Computed values

Formula	Symmetry	Case	Theory	Remark	Result
aqueous cleavage of the Si-Cl bond of Si(OSiH3)(OH)2-Cl (a cluster model of SiO2 with leftover Cl) by F⁻	-	3 additional explicit H₂O, etchant at 1 mol L⁻¹, associative reaction path	ωB97M-V/SMD//B3LYP-D4	this method missed its lab check; the change with temperature is unreliable	Gibbs energy barrier at 80 °C (largest rise from the reactants or any minimum reached first) 35.0 kJ/mol; log10 of the Eyring rate per bond in s⁻¹ (80 °C, 1 mol/L of etchant) 7.7
pristine C54 TiSi<sub>2</sub>(001)	-	C atom (bonded to H, 2 C and Ru, and to Ti of the surface; C-C 1.49 Å, C-Ru 2.23 Å, C-surface Ti 2.39 Å) of intact adsorbed RuCp2, surface coverage 0.64 nm⁻²	r²SCAN ΔSCF on r²SCAN+rVV10 geometries	its lab check passed, but had no case like this; the thin slab distorts; the surface is metastable, as it has a lower form; partly dissociated, with a bond stretched by over 18%	core-level C 1s binding energy (from the Fermi level, calibrated to one measured line) 284.41 eV
O vacancy with added S near the amorphous SiO<sub>2</sub>/amorphous InGaZnO<sub>4</sub> interface (model 2)	-	1.2 angstroms inside the InGaZnO<sub>4</sub> (amorphous) from interface 1	r²SCAN	one site in one model; a metastable level in HSE06; the glass itself may hold the carrier; its depth differs with its charge; the same calculation in HSE06 missed its lab check	transition level above valence band of amorphous InGaZnO4 (+2/+1) 1.13 eV
the gas-phase reaction Zn(iPr-amd)(C2H5) → ZnH(iPr-amd) + C2H4	-	iPr-amd: N,N'-diisopropylacetamidinate	PBE0-D3(BJ)	the same calculation in ωB97M-V missed its lab check on main-group barriers	activation enthalpy at 298 K (one step) 187.1 kJ/mol; activation entropy at 298 K and 1 bar (one step) -16 J/(mol K)
CH<sub>3</sub>CH(CH<sub>3</sub>)NCH<sub>2</sub> surface species on NiSi(010) with Ni and Si in the outermost layer (axis lengths b < a < c)	-	-	rev-vdW-DF2	this method missed its lab check	adsorption energy (negative if bound) -2.52 eV; formation energy (against CH4(g), NH3(g) and H2(g)) 1.65 eV
HfF<sub>4</sub> (100)	-	reaction Hf* + PEt3(g) → Hf(PEt3)* at a top Hf atom (originally bonded to 6 F), 1.52 nm^2 surface supercell	RPBE//r²SCAN+rVV10	not checked against measurements	reaction energy of the ligand's uptake -0.46 eV
monoclinic IGZO (InGaZnO<sub>4</sub>)	P2/m	Sn at the Ga position adjacent to Li at the Zn position, cation-ordered phase, lowest-total-energy configuration at each defect charge	HSE	the pair may not be bound; the supercell may bias an open shell's anisotropy; a charge isn't stable at this strain; not checked against measurements	change in formation energy at +2% biaxial strain in the (001) plane (charge +2, Fermi level at the valence band top) 139 meV
Zn at the Σ7 (321)[-111] symmetric tilt grain boundary in bcc Mo	-	one Mo atom replaced by solute per 0.93 nm² of GB, 0.8 Å from the boundary plane	r²SCAN	this method missed its lab check	segregation energy from a substitutional site in bulk Mo (negative if bound) -0.33 eV
Si0.5Ge0.5(100), with OH on each dimer's Si and H on its Ge, on alternate sides of the row	-	band of the bend of OH bonded to Si (mixed with the motion of the slab's own bonds; Si-O stretch of OH bonded to Si; 3 modes per cell), 1.2 nm² cell	r²SCAN+rVV10	one random arrangement of the alloy	share of the named motion in the band 44 %
an adlayer of CN on Al/Ni-terminated NiAl(110)	-	0.94 nm² cell	rev-vdW-DF2	-	work function (6.4 per nm²) 5.68 eV; mean Bader charge per adsorbate (6.4 per nm²) -1.07 e; work function (8.5 per nm²) 7.04 eV; mean Bader charge per adsorbate (8.5 per nm²) -0.98 e; work function (9.6 per nm²) 7.72 eV; mean Bader charge per adsorbate (9.6 per nm²) -0.92 e
initially bare β-Si<sub>3</sub>N<sub>4</sub>(10-10) surface after substitution of 3 Cl for each of 1.5 N atoms per nm²	-	1.32 nm^2 surface supercell	r²SCAN+rVV10	a rebuilt layer, which a real surface needn't reach; from a provisional projection	mean Cl-Si ICOHP (added Cl bonded to 1 Si) -8.00 eV; mean Cl-Si bond order ICOBI (added Cl bonded to 1 Si) 0.91
F on O's site in amorphous In-Zn oxide (In:Zn = 1:3)	-	mean over 3 sites with 1 In + 3 Zn around the defect's anion, Fermi level at the conduction band minimum, against ½F2 and ½O2	HSE	a learned potential made the glass; not checked against measurements; some sites trap no further electrons	formation energy (charge +1) -0.85 eV
amorphous In-Ga-Zn oxide (In:Ga:Zn = 1:1:4)	-	12 In atoms, defect-free, quenched sample 2	r²SCAN with semicore states	such values missed their lab check, which had only other elements; a learned potential made the glass	mean size of the quadrupole coupling C_Q of ¹¹⁵In (over all) 207 MHz; mean size of the quadrupole coupling C_Q of ¹¹⁵In (over the 5 bonded to 5 O) 230 MHz; mean size of the quadrupole coupling C_Q of ¹¹⁵In (over the 7 bonded to 6 O) 190 MHz
bixbyite indium sesquioxide	Ia-3	C at the O position, C1 geometry, q = +2	HSE06 at r²SCAN's lattice	-	mean distance from C to 2 O neighbours (for the defect's C) 1.277 Å
tungsten at the coincidence interface of rhodium (111) with silicon-terminated 3C-SiC(111)	-	solute replacing Rh, d = 1.0 Å from the interface plane, solute density 1/0.75 nm⁻², coincidence cell 4:3, twist 30°, ε(SiC) = 0.7%, 0.7%	r²SCAN	not checked against measurements; an idealized interface, with no sites tried inside the SiC	segregation energy from a substitutional site in bulk Rh (negative if bound) 0.36 eV
the gas-phase protolysis IrF6 + (CH3)3CNH2 → Ir((CH3)3CNH)F5 + HF	-	-	ωB97X-D3(BJ)	-	activation entropy at 298 K and 1 bar (from separated reactants, quartet path) -133.1 J/(mol K); zero-point contribution to the activation enthalpy (from separated reactants, quartet path) -9.4 kJ/mol
Ga-substituted polar orthorhombic ZrO<sub>2</sub> with Ga on 6.25% of cation sites and 1.56% of the O sites vacant to compensate it	-	(111) film, ε<sub>xx</sub> = ε<sub>yy</sub> = -1%, single SQS cell (Zr<sub>30</sub>Ga<sub>2</sub>O<sub>63</sub>)	r²SCAN	not checked against measurements; the polar phase is strongly distorted	lattice constant a 5.273 Å; lattice constant b 5.057 Å; lattice constant c 5.084 Å
reactant complex of the gas-phase ligand exchange ScCp3 + Al(CH3)3 → Sc(CH3)Cp2 + Al(CH3)2Cp	-	in the singlet electronic state	r²SCAN-D4//ωB97X-D3(BJ)	not checked against measurements	enthalpy at 298 K relative to the separated reactants -40.5 kJ/mol
Se + Kr system (two neutral atoms in free space)	-	lowest state found, referenced to the free atoms	scalar-relativistic Hartree-Fock	not checked against measurements	interaction energy (0.3 Å apart) 7905.3 eV; interaction energy (0.35 Å apart) 5329.7 eV; interaction energy (0.4 Å apart) 3726.2 eV; interaction energy (0.45 Å apart) 2654.7 eV; interaction energy (0.5 Å apart) 1956.8 eV; interaction energy (0.6 Å apart) 1105.0 eV
the reaction CHCHCHCHCCHC* → CCHCHCHCCHC* + H* on Ru(10-11)	-	-	rev-vdW-DF2	not checked against measurements	reaction energy (each species adsorbed separately) -0.68 eV
an isolated pair of neutral Zn and Kr atoms	-	lowest electronic state found, spin-unrestricted	scalar-relativistic r²SCAN	-	net number of unpaired spins (2 Å apart) 0.00; net number of unpaired spins (2.2 Å apart) 0.00; net number of unpaired spins (2.4 Å apart) 0.00; net number of unpaired spins (2.6 Å apart) 0.00; net number of unpaired spins (2.8 Å apart) 0.00; net number of unpaired spins (3 Å apart) 0.00
aqueous [SnF<sub>2</sub>(OH)<sub>2</sub>(H<sub>2</sub>O)<sub>2</sub>] complex	-	octahedral structure, 2S + 1 = 1	ωB97M-V/SMD//B3LYP-D4 with no outer waters	-	HOMO energy -11.124 eV; LUMO energy (may be a diffuse state) 0.122 eV; continuum solvation energy -186.8 kJ/mol; dipole moment 14.44 D
amorphous In-Ga-Zn oxide (In:Ga:Zn = 1:3:6)	-	O atom (neighbours Ga at 1.86 Å (which has 4 O), Ga at 1.91 Å (3 O), Zn at 1.92 Å (4 O); 3.08 Å from the defect) at an O vacancy holding one H (charge 0; as H on metal; the missing O was bonded to 1 Ga and 3 Zn; nearest metals Ga at 1.8 Å, Zn at 1.9 Å, Zn at 2.4 Å, Zn at 2.7 Å and Ga at 2.9 Å)	LAK on r²SCAN geometries	a learned potential made the glass; it may ionize in a larger cell; this form is never the stable one in HSE06	net s spin on the atom (in its PAW sphere) 0.013 electrons; net p spin on the atom (in its PAW sphere) 0.067 electrons
an adlayer of CO on Co/Si-terminated CoSi(100)	-	1.17 nm² cell	optB88-vdW//rev-vdW-DF2	not checked against measurements	mean adsorption energy per adsorbate (negative if bound) (0.9 per nm²) -2.04 eV; mean adsorption energy per adsorbate (negative if bound) (3.4 per nm²) -2.05 eV; mean adsorption energy per adsorbate (negative if bound) (5.1 per nm²) -2.06 eV; mean adsorption energy per adsorbate (negative if bound) (6.0 per nm²) -1.85 eV; mean adsorption energy per adsorbate (negative if bound) (8.5 per nm²) -1.44 eV; mean adsorption energy per adsorbate (negative if bound) (10.2 per nm²) -1.26 eV